Compound; System; Theory; Remark; Result
α-cristobalite SiO2(101) with 4.9 F per nm²; "Cl atom (bonded to Ta; Cl-Ta 2.23 Å) of intact adsorbed TaCl5, coverage 0.61 per nm²"; PBEsol ΔSCF on r2SCAN+rVV10 geometries; not checked against measurements; EB(Cl 2p3/2) minus mean EB of the 5 Cl bonded to Ta in gaseous TaCl5 0.06 eV
O vacancy near the interface of SiO2 on a Si0.5Ge0.5(001) layer strained to the Si lattice; 0.9 Å into the Si0.5Ge0.5 from interface 1, total charge 0, reaction: Si-Si + H2O → Si-OH + H-Si; DFT-HSE06; "one path at one site in one model; the bonds that change differ from those named; the reactants have a lower arrangement; not checked against measurements"; "Ea (forward) 0.30 eV; ΔE_rxn -1.14 eV"